Computed values

[r2SCAN+U] Ca2Mn2O7 (space group P-1, #2): average Bader charge of Ca = 1.65 e, average Bader charge of Mn = 2.01 e, average Bader charge of O = -1.05 e
[r²SCAN] PdGaTeO6 (space group C2/c, #15): Te 5s electron count per atom (filled states) = 0.7, band center ε_5s − E_VBM of occupied Te states = -10.47 eV, Te 5p electron count per atom (filled states) = 1.3, band center ε_5p − E_VBM of occupied Te states = -6.27 eV, O 2p electron count per atom (filled states) = 4.9, band center ε_2p − E_VBM of occupied O states = -3.63 eV
[r²SCAN] VNi4Pt4 (space group I4/mmm): B0 = 242 GPa
[r²SCAN] CoPd (space group Pmma, #51): N_3d(EF) of Co in states/(eV·Co atom) = 0.79, N_4d(EF) of Pd in states/(eV·Pd atom) = 0.26